Computed values

| crystal | space group | system | functional | remark | result |
|---|---|---|---|---|---|
| polar orthorhombic HfO2 | Pca21 | pair made of silicon replacing hafnium and the oxygen self-interstitial (Si_Hf–O_i), charge -2, at a 3-fold site of O, C1 symmetry, local vibrational mode: the highest of 3 found about its light atoms, mainly a stretch of Si-O | HSE06 at r2SCAN's lattice | its lab check passed, but had no case like this | wave number within the harmonic approximation 866 1/cm |
| α-cristobalite SiO2(101) surface with 4.9 single silanol groups per nm² | - | band of the antisymmetric Si-O stretch of O bonded to two Si (one mode per cell) at the reacting site after the step O-H* + SiMe3(NEt2) → O-SiMe2(NEt2)* + CH4, cell covering 1.6 square nanometres | GGA-PBEsol | such values missed their lab check in r2SCAN+rVV10; the product may have lower forms | wave number (harmonic) 1083 1/cm |
| clean (0001) surface of ruthenium | - | band of the antisymmetric C-H stretch of CH3 bonded to C (4 modes per cell) at the reacting site after the step ZnEt2 → ZnEt* + Et*, cell covering 1.0 square nanometres | r2SCAN+rVV10 | such values missed their lab check in r2SCAN+rVV10; the product may have lower forms | intensity-weighted band centre (harmonic) 3045 1/cm; Morse estimate of the anharmonic vibrational wave number 2912 1/cm; harmonic freq. (deuterated, H → D) 2253 1/cm |
| NH2/NH-terminated β-Si3N4(0001) (6.0 NH2 nm⁻², 6.0 NH nm⁻²) | - | band of the rock of CH3 bonded to N (the 2nd highest in wavenumber of 3 such; 2 modes per cell) at the reacting site before the step N-Hf(NH2)(NMe2)2* + NH3 → N-Hf(NH2)2(NMe2)* + HNMe2 (earlier: Hf(NMe2)4 binds at N-H and loses NMe2 as HNMe2, then NH3 replaces the grafted group's NMe2 with NH2, releasing HNMe2), cell covering 1.5 square nanometres | GGA-PBEsol | such values missed their lab check in r2SCAN+rVV10 | intensity-weighted band centre (harmonic) 1101 1/cm |
| bixbyite In2O3 | - | pair made of nitrogen replacing oxygen and titanium replacing indium (N_O–Ti_In), charge +2, C1 symmetry, local vibrational mode: the 2nd highest of 2 | PBEsol at r2SCAN's lattice | its lab check passed, but had no case like this; may lie within the host's longitudinal optical band | wave number within the harmonic approximation 644 1/cm |
| zinc-blende SiGe | F-43m | Ga on Si's site next to P on Ge's site, an ordered alloy, charge 0, C3v symmetry, local vibrational mode: the 3rd highest of 4, mostly of atoms other than the defect's P, 2-fold degenerate, in a phonon gap | PBEsol at r2SCAN's lattice | its lab check passed, but had no case like this | harmonic frequency calculated in the 64-atom host supercell with one k-point 265 1/cm |
| zircon (ZrSiO4) | - | pair made of nitrogen replacing oxygen and phosphorus replacing silicon (N_O–P_Si), charge 0, Cs symmetry, local vibrational mode: the 2nd highest of 2, in a phonon gap | PBEsol at r2SCAN's lattice | its lab check passed, but had no case like this; may lie within the host's longitudinal optical band | wave number within the harmonic approximation 674 1/cm |
| hydroxylated monoclinic ZrO2(-111), with 4.5 bridging OH per nm² | - | band of the Hf-O stretch of O bonded to Hf and two Zr (one mode per cell) at the reacting site after the step O-H* + HfCl4 → O-HfCl3* + HCl, 1.3 nm² cell | GGA-PBEsol | such values missed their lab check in r2SCAN+rVV10; the product may have lower forms | wave number (harmonic) 639 1/cm |
| C | Fd-3m | pair made of a substitutional boron impurity and a substitutional magnesium impurity (B_C–Mg_C), charge +1, C3v symmetry, local vibrational mode: the only one, 2-fold degenerate | r²SCAN | - | wave number within the harmonic approximation 1379 1/cm; harmonic mode frequency computed with fewer finite displacements for comparison across exchange-correlation functionals 1382 1/cm; harmonic wavenumber ν̃ after ¹¹B → ¹⁰B isotope substitution of the defect boron atom 1399 1/cm |
| Ge | - | pair made of a substitutional sulfur impurity and a hydrogen interstitial (S_Ge–H_i), at the measured lattice, charge +1, C3v symmetry, local vibrational mode: the highest of 3, mainly a stretch of Ge-H | RPBE | the cell may be too small | harmonic frequency calculated in the 64-atom host supercell with one k-point 2060 1/cm |
| clean (110) surface of molybdenum | - | gain peak (mostly the C-C stretch of CH bonded to two C and Mo) in the infrared difference spectrum (after less before, reacting groups only, field normal to the surface, 20 cm-1 line width) of the step C5H5* → C5H4* + H* (earlier: Cp is adsorbed alone), cell covering 1.1 square nanometres | r2SCAN+rVV10 | such values missed their lab check in r2SCAN+rVV10; the product may have lower forms | wave number (harmonic) 1091 1/cm |
| clean (110) surface of tungsten | - | band of the C-H stretch of CH bonded to two C and three W (one mode per cell) at the reacting site after the step RuCp2 → Ru(C5H5)* + C5H5*, cell covering 1.1 square nanometres | GGA-PBEsol | such values missed their lab check in r2SCAN+rVV10; the product may have lower forms | wave number (harmonic) 2770 1/cm |
| hydroxylated alpha-Al2O3 (0001) carrying 15.3 × 10¹⁴ bridging OH/cm² | - | band of the Al-O stretch of OH bonded to two Al (the higher in wavenumber of 2 such; one mode per cell) at the reacting site after the step O-SiMe3* + TiCl4 → O-TiCl3* + SiMe3Cl (earlier: SiMe3(NMe2) binds at O-H and loses NMe2 as HNMe2), cell covering 1.4 square nanometres | GGA-PBEsol | such values missed their lab check in r2SCAN+rVV10; the product may have lower forms; less sure, as it couples to atoms that were held | wave number (harmonic) 687 1/cm |
| Si(100)-(2×1) surface made up of H–Si–Si–OH dimers with all OH groups on one side of the row | - | band of the symmetric Si-C stretch of CH3 bonded to Si (mixed with the symmetric Si-O stretch of O bonded to two Si; one mode per cell) at the reacting site after the step O-H* + SiMe3(NMe2) → O-SiMe3* + HNMe2, cell covering 1.2 square nanometres | r2SCAN+rVV10 | the product may have lower forms | wave number (harmonic) 652 1/cm; harmonic freq. (deuterated, H → D) 580 1/cm |
| wurtzite GaN | P63mc | B on Ga's site next to interstitial Li, charge +1, Cs symmetry, local vibrational mode: the 3rd highest of 9, in a phonon gap | RPBE at r2SCAN's lattice | its lab check passed, but had no case like this | wave number within the harmonic approximation 528 1/cm |
| zinc-blende SiC | - | pair made of a vacancy on the carbon sublattice and a hydrogen interstitial (V_C–H_i), 3C polytype, charge +1, Cs but nearly C2v symmetry, local vibrational mode: the highest of 2, mainly a stretch of Si-H | r²SCAN | rough, as the stretch pulls hard on its neighbours | wave number within the harmonic approximation 1516 1/cm; harmonic frequency calculated in the 90-atom host supercell with one k-point 1505 1/cm; harmonic frequency with the defect's H replaced by D 1114 1/cm |
| zinc oxide (ZnO) | - | pair made of nitrogen replacing oxygen and sulfur replacing oxygen (N_O–S_O), charge +2, C1 symmetry, local vibrational mode: the 2nd highest of 4, shared by the defect's S and N, in a phonon gap | r²SCAN | its lab check passed, but had no case like this | wave number within the harmonic approximation 369 1/cm; harmonic vibrational frequency with the defect's ¹⁴N replaced by ¹⁵N 364 1/cm; harmonic frequency with ³⁴S substituted for the defect's ³²S 368 1/cm |
| amorphous InGaZnO4 with 6.9 OH per nm² | - | band of the Ga-O stretch of OH bonded to Ga (the lower in wavenumber of 2 such; one mode per cell) at the reacting site before the step O-H* + O-AlMe2* → (O)2AlMe* + CH4 (earlier: AlMe3 monomer binds at O-H and loses Me as CH4), 1.2 nm² cell | rev-vdW-DF2 | such values missed their lab check in r2SCAN+rVV10; one small patch, and a learned potential made the glass | wave number (harmonic) 584 1/cm |
| aluminum arsenide (AlAs) | - | pair made of beryllium replacing aluminum and a vacancy on the arsenic sublattice (Be_Al–V_As), charge -1, Cs symmetry, local vibrational mode: the highest of 3 | PBEsol at r2SCAN's lattice | - | harmonic frequency calculated in the 64-atom host supercell with one k-point 560 1/cm |